Formula & Space group & System & expt. & Functional & Remark & Result \\
\hline
GeSi2C2Sn & Pmm2, orthorhombic & - & - & SOGGA & - & density of electronic states g(E) within roughly 0.4 eV on either side of the Fermi level 0.166 states/eV per atom \\
Zr4InC2Se & P-6m2, hexagonal & neutral vacant zirconium site (site 2 of 2), 32-atom cell & - & HSEsol+SOC & - & density of electronic states g(E) within roughly 0.4 eV on either side of the Fermi level 0.283 states/eV per atom \\
TiTaNbRu3 & P4mm & neutral Ta-on-Ti antisite, 24-atom cell, from the pure elements & - & HSE & doubtful: it includes the strain energy of another functional's geometry & E_f 0.83 eV \\
barium tin oxide & C2/c, monoclinic & - & BaSnO3 (cubic perovskite, Pm-3m): band gap = 2.99 eV (single crystal, 297 K, indirect, optical transmission) & HSE & - & calculated bandgap 4.09 eV \\
scheelite-type yttrium orthovanadate & - & - & YVO4 (I41/amd): band gap = 3.5 eV (host of activated phosphor) & HSEsol & - & calculated widest DOS gap near the Fermi level E_F 4.334 eV; calculated HOMO-LUMO energy gap ΔE_HL 4.334 eV \\
Sr2MnPt3Si4 & P-4m2, tetragonal & - & - & PBEsol+DMFT & - & largest local d moment surviving at long times in the paramagnet 2.399 μ_B; largest instantaneous d-electron local moment 2.908 μ_B \\
Ca3LaInSnGe4 & Pm & - & - & SevenNet-l3i5 (machine-learned potential) & - & polycrystalline transverse sound velocity 1.909 km/s; Debye characteristic temperature from elastic data 217.5 K \\
Ni3Pt5Si4 & I-42m, tetragonal & - & - & r²SCAN & - & bulk modulus B_0 211 GPa \\
Pb2Sn2Se3Te & Amm2, orthorhombic & - & - & r²SCAN+rVV10 & - & calculated bandgap 0.32 eV \\
Sc6RuCo(100) surface & I4/mmm, tetragonal & 8.9 Å film & - & HSE & doubtful & vacuum work function 3.35 eV \\
Hf2Zn2Ga & Cmmm & - & - & SCAN+rVV10 & doubtful: it includes the strain energy of another functional's geometry & ΔE_f -0.38 eV per atom \\
AuCu3Al2 & I4_1/amd, tetragonal & - & - & EAM (force field) & - & average volume per atom 14.6 Å^3/atom \\
Sc8C3N & R-3m, rhombohedral & - & - & GAM & - & density of electronic states g(E) within roughly 0.4 eV on either side of the Fermi level 0.627 states/eV per atom \\
Ni5SiSe2 & I4/mmm, tetragonal & sheet, 2 layers & - & rVV10 & - & vacuum work function 4.74 eV \\
tetragonal lanthanum vanadate & - & substitutional platinum on the vanadium site, 12.5% Pt & - & HSE & - & a-axis lattice constant 7.466 Å; c 6.578 Å; mean distance between the dopant and its 4 nearest neighbours 1.859 Å; change in cell volume per atom 1.059 % \\
Pb3SnSSe3 & Pmm2 & P substituting for Se (site 2 of 3), 1 in 12 & - & r²SCAN+rVV10 & doubtful: the cells may differ in a second way, such as a distortion that only some of them made, so their differences needn't come from the stated change & ΔE_sub 1.33 eV \\